Calculated properties

clean (101) facet of anatase-phase TiO₂, ordered monolayer of the sulfonic acid C10H5F17O3S (R-SO3H → RSO3* + H*, R = 1H,1H,2H,2H-perfluorodecyl, H* on a surface anion), 2.58 molecules per nm², 1 per cell; r2SCAN+rVV10 on rev-vdW-DF2 geometries (remark: this kind of calculation missed its lab check; such changes were mostly too negative); change in work function on coating (the step in the vacuum level, with no band bending): 0.10 eV
bare GeO₂(110) in the rutile structure, ordered monolayer of the thiol C4H10S (R-SH → RS* + H*, R = butyl, H* on a surface anion), 4.2 molecules per nm², 3 per cell; optB88-vdW on rev-vdW-DF2 geometries (remark: this kind of calculation missed its lab check; sensitive to the slab's thickness; such changes were mostly too negative; not every molecule is bonded to the surface; protons moved, so the layer isn't quite the equation's product); change in work function on coating (the step in the vacuum level, with no band bending): -1.63 eV
bare Ta(110), ordered monolayer of the carboxylic acid C12H25NO2 (R-COOH → RCOO* + ½ H2, R = 11-aminoundecyl), 5.21 molecules per nm², 2 per cell; rev-vdW-DF2 (remark: this kind of calculation missed its lab check; such changes were mostly too negative; a carboxylate has bent over, and binds through its carbon too); change in work function on coating: -1.56 eV
uncoated hexagonal La₂O₃ (0001), ordered monolayer of the amine C6H7N (R-NH2 → RNH2*, R = phenyl), 4.99 molecules per nm², 2 per cell; r2SCAN+rVV10 on rev-vdW-DF2 geometries (remark: this kind of calculation missed its lab check; such changes were mostly too negative); change in work function on coating (the step in the vacuum level, with no band bending): -0.34 eV
bare Ir(111) surface, ordered monolayer of the phosphonic acid C2H7O3P (R-PO(OH)2 → RPO3H* + ½ H2, R = ethyl), 4.49 molecules per nm², 2 per cell; optB88-vdW on rev-vdW-DF2 geometries (remark: this kind of calculation missed its lab check; such changes were mostly too negative; noisy by about 0.05 eV); change in work function on coating: -2.38 eV
clean GaN(10-10), ordered monolayer of the phosphonic acid C6H7O3P (R-PO(OH)2 → RPO3H* + H*, R = phenyl, H* on a surface anion), 2.43 molecules per nm², 2 per cell; r2SCAN+rVV10 on rev-vdW-DF2 geometries (remark: this kind of calculation missed its lab check; such changes were mostly too negative; protons moved, so the layer isn't quite the equation's product); change in work function on coating (the step in the vacuum level, with no band bending): 0.57 eV
bare rutile SnO2(110), ordered monolayer of the alcohol C4H10O (R-OH → RO* + H*, R = butyl, H* on a surface anion), 4.66 molecules per nm², 2 per cell; BEEF-vdW on rev-vdW-DF2 geometries (remark: this kind of calculation missed its lab check; sensitive to the slab's thickness; such changes were mostly too negative; protons moved, so the layer isn't quite the equation's product); change in work function on coating (the step in the vacuum level, with no band bending): -2.14 eV
clean AlN(10-10), ordered monolayer of the phosphonic acid C7H9O3P (R-PO(OH)2 → RPO3H* + H*, R = benzyl, H* on a surface anion), 4.32 molecules per nm², 2 per cell; rev-vdW-DF2 (remark: this kind of calculation missed its lab check; such changes were mostly too negative; protons moved, so the layer isn't quite the equation's product; the molecules pull a cation off the surface, and may etch it); change in work function on coating (the step in the vacuum level, with no band bending): 0.19 eV
bare Rh(111) surface, ordered monolayer of the phosphonic acid C6H6F9O3P (R-PO(OH)2 → RPO3H* + ½ H2, R = 1H,1H,2H,2H-perfluorohexyl), 2.3 molecules per nm², 1 per cell; BEEF-vdW on rev-vdW-DF2 geometries (remark: this kind of calculation missed its lab check; such changes were mostly too negative); change in work function on coating: -0.39 eV
clean RuAl(110), ordered monolayer of the carboxylic acid C12H25NO2 (R-COOH → RCOO* + ½ H2, R = 11-aminoundecyl), 3.19 molecules per nm², 2 per cell; r2SCAN+rVV10 on rev-vdW-DF2 geometries (remark: this kind of calculation missed its lab check; r2SCAN+rVV10's magnetism here may be an artefact; such changes were mostly too negative); change in work function on coating: -1.88 eV
bare Cu(100) surface, ordered monolayer of the carboxylic acid C12H25NO2 (R-COOH → RCOO* + ½ H2, R = 11-aminoundecyl), 4.51 molecules per nm², 2 per cell; rev-vdW-DF2 (remark: this kind of calculation missed its lab check; such changes were mostly too negative); change in work function on coating: -1.57 eV
bare Au(111) surface, ordered monolayer of the alkyne C8H6 (R-C≡CH → RCC* + ½ H2, R = phenyl), 4.58 molecules per nm², 2 per cell; optB88-vdW on rev-vdW-DF2 geometries (remark: this kind of calculation missed its lab check; such changes were mostly too negative; noisy by about 0.05 eV; without the herringbone reconstruction); change in work function on coating: -2.01 eV